DFT results

LDA gives ZrO2 (polar orthorhombic Pca2₁) doped with In on 6.25% of the cation sublattice and charge-balanced by vacancies on 1.56% of O sites ((001) film at 0% biaxial strain, one quasi-random Zr30In2O63 cell, single domain, axis 1 the long one and 3 along the polarization as counted from fluorite) (remark: not checked against measurements) a piezoelectric constant d33,f of a clamped film (along its normal) of -3.93 pm/V.